Calculated properties

compound	method	remark	transition-state energy relative to the adsorbed reactant [eV]
*SiH2I → *SiHI + *H on t-MoSi2(112) (tetragonal phase, Si-terminated)	optB88-vdW//rev-vdW-DF2	the same calculation in rev-vdW-DF2 missed its lab check	0.76